The reaction O-H* + Ru(tmm)(CO)3 → O-Ru(CO)3(tmm·H)* (Ru(tmm)(CO)3 = tricarbonyl(trimethylenemethane)ruthenium) at a full inhibitor layer of butyl(dimethylamino)dimethylsilane (bound by SiMe2(nBu)(NMe2) + H* → SiC6H15* + C2H7N; 2.1 per nm²), less one molecule per cell, on amorphous SiO2 surface bearing 4.1 OH groups per nm² (A = 1.45 nm², P = 10 Pa) was studied in transition-state theory on r2SCAN+rVV10 (remark: not checked against measurements; from a constrained structure, not a true saddle; one patch of a glass that a learned potential made; the slab has a lower form; with estimated vibrations), where its activation energy for reaction out of the adsorbed state from the Arrhenius equation at 250 °C equals 1.22 eV, its log10 of the first-order pre-exponential factor for reaction of the adsorbed species in s⁻¹ at 250 °C equals 11.9, its decadic logarithm of the rate coefficient in s⁻¹ for reaction out of the adsorbed state at 250 °C equals 0.2, its lg(k_rev/s⁻¹), T = 250 °C equals 1.5 and its log10 of forward reaction events per site per second at 250 °C, disregarding the reverse reaction equals -7.7.